PdPt8, (110)-oriented film, ~12 Å slab cut parallel to {100} of the cubic parent structure, with Ru occupying the outermost Pt sites / r2SCAN meta-GGA / density of states N(E) averaged over approximately E_F ± 0.2 eV: 1.306 states/eV per atom
YNi2Al2 in I4/mmm, (100) surface, 5.9 Å film / DFT-LDA / density of states N(E) averaged over approximately E_F ± 0.2 eV: 0.675 states/eV per atom
CoV5 in #65, (010) slab, thickness t = 6.1 Å / HSE06 hybrid DFT / density of states N(E) averaged over approximately E_F ± 0.2 eV: 0.912 states/eV per atom
Ga3MgBa, (100)-oriented film, thickness of about 14 Å, with substitution of the outermost Ga by In / HSE06 hybrid DFT / density of states N(E) averaged over approximately E_F ± 0.2 eV: 0.390 states/eV per atom
Ir2HfSc in #123, (110) slab, thickness t = 4.4 Å / TM (remark: doubtful) / density of states N(E) averaged over approximately E_F ± 0.2 eV: 0.616 states/eV per atom
RhNiCuGa, (110) film, about 8 Å thick, with Au for the outermost Cu / vdW-DF3-opt1 (remark: doubtful) / density of states N(E) averaged over approximately E_F ± 0.2 eV: 0.697 states/eV per atom
Pt3U in #194, (0001) slab, thickness t = 5.0 Å / r2SCAN meta-GGA / density of states N(E) averaged over approximately E_F ± 0.2 eV: 1.217 states/eV per atom / spin polarisation of the electronic states near the Fermi level: 71.46 % / maximum local spin moment: 1.885 μB
Pd2Nb in #139, (100) slab, thickness t = 5.0 Å / r2SCAN meta-GGA / density of states N(E) averaged over approximately E_F ± 0.2 eV: 0.622 states/eV per atom
Zn5NbHf4 in #123, (101) slab, thickness t = 6.5 Å / r2SCAN meta-GGA / density of states N(E) averaged over approximately E_F ± 0.2 eV: 0.981 states/eV per atom
CoPt3Cu2 in Pmm2, (110) surface, 6.5 Å film / HSE06 hybrid DFT / density of states N(E) averaged over approximately E_F ± 0.2 eV: 0.373 states/eV per atom / spin polarisation of the electronic states near the Fermi level: -23.77 % / maximum local spin moment: 2.509 μB
HfGa2-type Al2Ti, (001) slab, thickness t = 12.1 Å / GGA-PBEsol / density of states N(E) averaged over approximately E_F ± 0.2 eV: 0.488 states/eV per atom
SnCuCa in #189 / HSE06 hybrid DFT / density of states N(E) averaged over approximately E_F ± 0.2 eV: 0.340 states/eV per atom
Sc6SiSe3S2 in #12, (010) slab, thickness t = 11.2 Å / GGA-PBEsol / density of states N(E) averaged over approximately E_F ± 0.2 eV: 0.579 states/eV per atom
Ag2V3S6Te in P-62m, (10-10) surface, 9.4 Å film / DFT-LDA / density of states N(E) averaged over approximately E_F ± 0.2 eV: 0.441 states/eV per atom
CoRh2Se6, (100)-oriented film, approximately 9 Å thick, indexed in the unit cell of the ordered structure / rMS-RPBEl (remark: doubtful: the average over energy may be far from the value at the Fermi level itself, and can even change the other way) / density of states N(E) averaged over approximately E_F ± 0.2 eV: 0.623 states/eV per atom
CoMoTa2 in #123 / vdW-DF-C09 / density of states N(E) averaged over approximately E_F ± 0.2 eV: 0.815 states/eV per atom / Fermi velocity averaged over the Fermi surface: 3.373 10⁵ m/s
NiMoTi2 in #123 / HSE06 hybrid DFT / density of states N(E) averaged over approximately E_F ± 0.2 eV: 0.649 states/eV per atom
Hf2GeN in P63/mmc, (11-20) surface, 8.0 Å film / r2SCAN meta-GGA / density of states N(E) averaged over approximately E_F ± 0.2 eV: 0.414 states/eV per atom
Ba2Rh in P-3m1 / BEEF-vdW (remark: doubtful) / density of states N(E) averaged over approximately E_F ± 0.2 eV: 0.649 states/eV per atom
CaPtPdGa2 in P4/nmm, (100) surface, 8.2 Å film / HISS / density of states N(E) averaged over approximately E_F ± 0.2 eV: 0.347 states/eV per atom
InAl2C in P63/mmc, (10-10) surface, 10.8 Å film / HISS / density of states N(E) averaged over approximately E_F ± 0.2 eV: 0.227 states/eV per atom
Al2Ni3Co2 in #12 / HSE06 hybrid DFT / density of states N(E) averaged over approximately E_F ± 0.2 eV: 0.280 states/eV per atom / spin polarisation of the electronic states near the Fermi level: -14.98 % / maximum local spin moment: 2.027 μB
PdRh in #156 / HSE06 hybrid DFT / density of states N(E) averaged over approximately E_F ± 0.2 eV: 1.076 states/eV per atom / Fermi velocity averaged over the Fermi surface: 3.786 10⁵ m/s
Ni4Pd2Pt in #160 / GGA-PBEsol / density of states N(E) averaged over approximately E_F ± 0.2 eV: 1.578 states/eV per atom / spin polarisation of the electronic states near the Fermi level: -74.88 % / maximum local spin moment: 0.820 μB